First-principles data

## α-copper gallium oxide, (01-12) surface
r²SCAN results
ionization energy: 4.92 eV

## InCuGeSe4 (#82), (100) surface
r²SCAN results
ionization energy: 5.65 eV

## Hg2TeS (R3m), (11-20) surface
r²SCAN+rVV10 results
ionization energy: 5.37 eV

## Ba3Sn2 (P43212), (102) surface
r²SCAN+rVV10 results
ionization energy: 2.18 eV